Calculated properties

HSEsol run on Cs2HgTe2 (space group I4/mmm) finished: calculated bandgap = 2.35 eV
MACE-MPA-0 (machine-learned potential) run on Cd3SnTe4 (space group R-3m) finished: average volume per atom = 29.8 Å^3/atom
SevenNet-0 (machine-learned potential) run on Ba2ScAsS6 (space group Fm-3m) finished: average volume per atom = 24.2 Å^3/atom
N12 run on CdZnSSe (space group P-4m2) (remark: doubtful) finished: low-frequency dielectric constant = 10.1
hybrid DFT (HSE06) run on Cu4Ag (space group C2/m) finished: calculated bandgap = 0.00 eV
DFT (LDA) run on SnBeSe2 (space group P6_3mc) (remark: without LO-TO splitting) finished: highest-frequency Γ mode without LO–TO splitting = 483 1/cm
DFT (PBEsol) run on CuBOSe (space group Cc) finished: ΔE_f = -0.81 eV atom⁻¹
DFT (LDA) run on MgSc2ZrO6 (space group R3) finished: ΔE_f = -3.71 eV atom⁻¹